Calculated properties

Calculations on FeCo3Al2 in P-3m1 (double counting: fixed, bands: pbesol, kelvin: 600) with PBEsol+DMFT at 600 K with a fixed double counting, paramagnetic yield a paramagnet's gap by DMFT of 0.0 eV, a paramagnet's largest lasting local moment along one axis by DMFT of 2.53 μB and a largest instantaneous local moment along one axis by DMFT of 2.75 μB. With r²SCAN, we obtain for a beta′-Mg₉Si₅(11-20) slab a work function of 2.71 eV. With r²SCAN, we obtain for K2HfF6 in Fm-3m a formation energy of -3.62 eV/atom. With r²SCAN, we obtain for a NiNdCaO₄(211) slab in I4mm a surface energy of 1.34 J/m2.